First-principles data

With r2SCAN meta-GGA, we obtain for a nitrogen interstitial defect in HfTi2C2 (R-3m, No. 166) a ΔM_tot of the cell on adding one N atom of 0.00 Bohr magnetons.
Calculations on a nitrogen interstitial defect in Gd3Y5O12 (P1, No. 1) with r2SCAN meta-GGA yield a ΔM_tot of the cell on adding one N atom of -1 Bohr magnetons.
Calculations on a nitrogen interstitial defect in Zr3NbC4 (R-3m, No. 166) with r2SCAN meta-GGA yield a ΔM_tot of the cell on adding one N atom of 0.00 Bohr magnetons.
Calculations on a nitrogen interstitial defect in ZrNbNi6 (P4/mmm, No. 123) with r2SCAN meta-GGA yield a ΔM_tot of the cell on adding one N atom of -7.13 Bohr magnetons.
Calculations on a nitrogen interstitial defect in cubic Laves phase SrAl2 with r2SCAN meta-GGA yield a ΔM_tot of the cell on adding one N atom of 0.00 Bohr magnetons.
Calculations on a nitrogen interstitial defect in La2MgNbO6 (P21/c, No. 14) with r2SCAN meta-GGA yield a ΔM_tot of the cell on adding one N atom of -3 Bohr magnetons.
Calculations on a nitrogen interstitial defect in orthorhombic lutetium tungstate with r2SCAN meta-GGA yield a ΔM_tot of the cell on adding one N atom of 1 Bohr magnetons.
Calculations on a nitrogen interstitial defect in Ti6Ni7Ga16 (Fm-3m, No. 225) with BEEF-vdW yield a ΔM_tot of the cell on adding one N atom of 0.00 Bohr magnetons.
Calculations on interstitial N in SrAl5 (P6/mmm) with r2SCAN meta-GGA yield a ΔM_tot of the cell on adding one N atom of 0.00 Bohr magnetons.
Calculations on a nitrogen interstitial defect in Hf2TiC3 (P-3m1, No. 164) with r2SCAN meta-GGA yield a ΔM_tot of the cell on adding one N atom of 0.00 Bohr magnetons.